First-principles data

Q: What does GGA-PBE give for Ba₂ZrPbO₆ [Fm3̄m] (remark: doubtful)?
A: The harmonic mean of the directional hole effective masses is 1.238 mₑ.

Task: estimate the GGA-PBEsol result for Sr₂CaTi₃O₉ [P4/mmm] (remark: doubtful).
Answer: harmonic mean of the directional hole effective masses 1.127 mₑ

Q: What does GGA-PBEsol give for ordered Hf₀.₅Zr₀.₅SnSe₄ [C2] ((010)-plane biaxial strain: -3%, cell clamped out of plane) (remark: doubtful)?
A: The harmonic mean of the directional hole effective masses is 0.568 mₑ.

Q: What does GGA-PBEsol give for CsLaTe₂ [R3̄m]?
A: The harmonic mean of the directional hole effective masses is 0.463 mₑ, the GH is 14.38 GPa, the modulus of elasticity (Hill average) is 36.54 GPa, the elastic tensor component C11 is 45.84 GPa and the elastic tensor component C12 is 13.93 GPa.